With transition-state theory on HSE06-D3(BJ)//r²SCAN+rVV10, we obtain for the etch step (*O)SiF3 + CF2(g) → SiF3-CF2-*O (CF2 inserting into the Si-O back bond; once the site has reacted with 2 HF) on amorphous SiO$_2$ slab with an areal density of 4.1 OH per nm² (starting geometry around one Si atom: Si-F bonds of 1.56, 1.57 and 1.57 Å, Si-O bond of 1.60 Å, in a cell of 1.45 nm²) (remark: r2SCAN+rVV10 missed its lab check on barriers; one patch of a glass that a learned potential made; one site of one small amorphous model; the surface is metastable, as it has a lower form) a base-10 logarithm of the forward rate per unoccupied site in s⁻¹, from the gas at 1 Torr, 25 °C of -5.7, a base-10 logarithm of the forward rate per unoccupied site in s⁻¹, from the gas at 1 Torr, 250 °C of -3.0, a base-10 logarithm of the forward rate per unoccupied site in s⁻¹, from the gas at 1 Torr, 600 °C of -1.4, a log10(k/s⁻¹) from the adsorbed state at 25 °C of -1.0, a log10(k/s⁻¹) from the adsorbed state at 250 °C of 4.0 and a log10(k/s⁻¹) from the adsorbed state at 600 °C of 6.6.

With transition-state theory on rev-vdW-DF2//r²SCAN+rVV10, we obtain for the reaction SiH2Cl2(g) → SiHCl2* + H* (dissociative adsorption; SiHCl2 goes to the Si atom and H to the Ga atom) at the two atoms of one dimer (bare Si and bare Ga) on 2×1 reconstruction of the clean Si(001) surface (in-plane supercell area 2.36 nm²) (remark: r2SCAN+rVV10 missed its lab check on barriers) a log10 of the rate in s⁻¹ per unoccupied site for gas-phase reactant at 1 Torr crossing the barrier at 400 °C of -0.8, a log10 of the rate in s⁻¹ per unoccupied site for gas-phase reactant at 1 Torr crossing the barrier at 600 °C of -0.3, a log10 of the rate in s⁻¹ per unoccupied site for gas-phase reactant at 1 Torr crossing the barrier at 800 °C of 0.1, a log10 of the rate in s⁻¹ per unoccupied site for gas-phase reactant at 1 Torr crossing the barrier at 1000 °C of 0.4, a log10(k/s⁻¹) from the adsorbed state at 400 °C of 6.9 and a log10(k/s⁻¹) from the adsorbed state at 600 °C of 8.0.

With transition-state theory on HSE06-D3(BJ)//r²SCAN+rVV10, we obtain for the reaction Si2H6(g) → Si2H5* + H* (dissociative adsorption) at the two atoms of one dimer (bare Si and bare Si) on clean Si(001)-2×1, with one Sb atom just under the site (2.36 nm² cell) (remark: r2SCAN+rVV10 missed its lab check on barriers; its electronic state is in doubt) a log10 of the rate in s⁻¹ per unoccupied site for gas-phase reactant at 1 Torr crossing the barrier at 400 °C of 3.8, a log10 of the rate in s⁻¹ per unoccupied site for gas-phase reactant at 1 Torr crossing the barrier at 600 °C of 3.3, a log10 of the rate in s⁻¹ per unoccupied site for gas-phase reactant at 1 Torr crossing the barrier at 800 °C of 3.0, a log10 of the rate in s⁻¹ per unoccupied site for gas-phase reactant at 1 Torr crossing the barrier at 1000 °C of 2.9, a log10(k/s⁻¹) from the adsorbed state at 400 °C of 9.1 and a log10(k/s⁻¹) from the adsorbed state at 600 °C of 9.8.

With transition-state theory on r²SCAN+rVV10, we obtain for the ligand transfer F* + SiHCl(CH3)2 → Cl* + SiHF(CH3)2, which hands Cl to a top Zn atom (originally bonded to 5 F) on ZnF$_2$ (110) surface (1.65 nm² slab cell) (remark: this method missed its lab check on barriers) a base-10 logarithm of the forward rate per unoccupied site in s⁻¹, from the gas at 1 Torr, 250 °C of 2.1, a base-10 logarithm of the forward rate per unoccupied site in s⁻¹, from the gas at 1 Torr, 350 °C of 1.9, a log10(k/s⁻¹) from the adsorbed state at 150 °C of 1.7, a log10(k/s⁻¹) from the adsorbed state at 250 °C of 3.8 and a log10(k/s⁻¹) from the adsorbed state at 350 °C of 5.2.

Calculations on the reaction H2O(g) → OH* + H* (dissociative adsorption) at the two atoms of one dimer (bare Si and bare Si) on 2×1-reconstructed Si(001) with all other surface sites terminated by Cl (A$_{cell}$ = 2.36 nm²) with transition-state theory on RPBE//r²SCAN+rVV10 (remark: r2SCAN+rVV10 missed its lab check on barriers) yield a log10 of the gas-surface reaction rate per available site (s⁻¹) at a reactant partial pressure of 1 Torr and 800 °C of 3.5, a log10 of the gas-surface reaction rate per available site (s⁻¹) at a reactant partial pressure of 1 Torr and 1000 °C of 3.4, a log10(k/s⁻¹) from the adsorbed state at 400 °C of 10.7, a log10(k/s⁻¹) from the adsorbed state at 600 °C of 11.2, a log10(k/s⁻¹) from the adsorbed state at 800 °C of 11.5 and a log10(k/s⁻¹) from the adsorbed state at 1000 °C of 11.8.

Calculations on the etch step CHF3(g) → CF2 (near the surface, with no covalent bond to it) + F (on 1 Hf) + H (on 1 O) (CHF3 breaking its C-F bond) on clean m-HfO$_2$($\bar{1}$11) (1.31 nm² slab cell) with transition-state theory on ωB97M-V//r²SCAN+rVV10 (remark: not checked against measurements; a lower path may exist) yield a base-10 logarithm of the forward rate per unoccupied site in s⁻¹, from the gas at 1 Torr, 250 °C of -1.5, a base-10 logarithm of the forward rate per unoccupied site in s⁻¹, from the gas at 1 Torr, 600 °C of 0.2, a log10(k/s⁻¹) from the adsorbed state at 25 °C of -4.8, a log10(k/s⁻¹) from the adsorbed state at 250 °C of 2.9 and a log10(k/s⁻¹) from the adsorbed state at 600 °C of 7.1.

Calculations on the reaction N-H* + SiH2Cl2 → N-SiH2Cl* + HCl (first ligand exchange) on β-Si3N4(0001) with 6.0 NH2 and 6.0 NH per nm² (1.50 nm² cell) with transition-state theory on ωB97M-V//r²SCAN+rVV10 (remark: r2SCAN+rVV10 missed its lab check on barriers; the products lie above the transition state; the saddle may be that of another motion) yield a log10 of the rate in s⁻¹ per unoccupied site for gas-phase reactant at 1 Torr crossing the barrier at 100 °C of 1.3, a log10 of the rate in s⁻¹ per unoccupied site for gas-phase reactant at 1 Torr crossing the barrier at 200 °C of 1.0, a log10 of the rate in s⁻¹ per unoccupied site for gas-phase reactant at 1 Torr crossing the barrier at 300 °C of 0.8, a log10 of the rate in s⁻¹ per unoccupied site for gas-phase reactant at 1 Torr crossing the barrier at 400 °C of 0.7, a log10(k/s⁻¹) from the adsorbed state at 100 °C of 7.7 and a log10(k/s⁻¹) from the adsorbed state at 200 °C of 8.7.

Calculations on the reaction SiH2Cl2(g) + H* → SiH2Cl* + HCl(g) (exchange with a surface group; the two bonds swap partners) at a surface Ge atom on hydrogen-terminated Ge(001)-2×1 surface (in-plane supercell area 2.56 nm²) with transition-state theory on RPBE//r²SCAN+rVV10 (remark: not checked against measurements) yield a log10 of the rate in s⁻¹ per unoccupied site for gas-phase reactant at 1 Torr crossing the barrier at 300 °C of -16.5, a log10 of the rate in s⁻¹ per unoccupied site for gas-phase reactant at 1 Torr crossing the barrier at 400 °C of -13.6 and a log10 of the rate in s⁻¹ per unoccupied site for gas-phase reactant at 1 Torr crossing the barrier at 500 °C of -11.5.

Calculations on the etch step CH3F(g) → CH3 (on 1 N) + F (on 1 Al) (CH3F breaking its C-F bond) on adsorbate-free AlN(10$\bar{1}$0) (A$_{cell}$ = 0.93 nm²) with transition-state theory on HSE06-D3(BJ)//r²SCAN+rVV10 (remark: not checked against measurements) yield a log10 of the forward rate per vacant site (s⁻¹) from the gas at a reactant partial pressure of 1 Torr and 250 °C of 0.4, a log10 of the forward rate per vacant site (s⁻¹) from the gas at a reactant partial pressure of 1 Torr and 600 °C of 1.5, a log10(k/s⁻¹) for barrier crossing from the adsorbed state at 25 °C of -5.3, a log10(k/s⁻¹) for barrier crossing from the adsorbed state at 250 °C of 2.4 and a log10(k/s⁻¹) for barrier crossing from the adsorbed state at 600 °C of 6.5.

With transition-state theory on HSE06-D3(BJ)//r²SCAN+rVV10, we obtain for the ligand transfer O* + BBr3 → O-BBr2* + Br*, which hands Br to a top Mo atom (originally bonded to 6 O) on bare α-MoO3(010) (1.29 nm² cell) (remark: not checked against measurements; a higher saddle may lie on the way; the saddle covers only a later part of the step; the slab may be too thin) a base-10 logarithm of the forward rate per unoccupied site in s⁻¹, from the gas at 1 Torr, 150 °C of -2.7, a base-10 logarithm of the forward rate per unoccupied site in s⁻¹, from the gas at 1 Torr, 250 °C of -2.1 and a base-10 logarithm of the forward rate per unoccupied site in s⁻¹, from the gas at 1 Torr, 350 °C of -1.7.

With transition-state theory on r²SCAN+rVV10, we obtain for the reaction SiH4(g) + Cl* → H* + SiH3Cl(g) (exchange with a surface group; the two bonds swap partners) at a surface Ge atom next to Si on chlorine-terminated Si(001)-2×1 surface (in-plane supercell area 2.36 nm²) (remark: not checked against measurements; other bonds change too) a log10 of the rate in s⁻¹ per unoccupied site for gas-phase reactant at 1 Torr crossing the barrier at 400 °C of -6.8, a log10 of the rate in s⁻¹ per unoccupied site for gas-phase reactant at 1 Torr crossing the barrier at 600 °C of -4.6, a log10 of the rate in s⁻¹ per unoccupied site for gas-phase reactant at 1 Torr crossing the barrier at 800 °C of -3.1 and a log10 of the rate in s⁻¹ per unoccupied site for gas-phase reactant at 1 Torr crossing the barrier at 1000 °C of -2.0.

Calculations on the ligand transfer F* + SiHCl(CH3)2 → Cl* + SiHF(CH3)2, which hands Cl to a top Hf atom (originally bonded to 6 F) on HfF$_4$ (100) surface (1.52 nm² slab cell) with transition-state theory on ωB97M-V//r²SCAN+rVV10 (remark: r2SCAN+rVV10 missed its lab check on barriers) yield a base-10 logarithm of the forward rate per unoccupied site in s⁻¹, from the gas at 1 Torr, 150 °C of 1.3, a base-10 logarithm of the forward rate per unoccupied site in s⁻¹, from the gas at 1 Torr, 250 °C of 1.0, a base-10 logarithm of the forward rate per unoccupied site in s⁻¹, from the gas at 1 Torr, 350 °C of 0.9, a log10(k/s⁻¹) from the adsorbed state at 150 °C of 1.9, a log10(k/s⁻¹) from the adsorbed state at 250 °C of 3.9 and a log10(k/s⁻¹) from the adsorbed state at 350 °C of 5.2.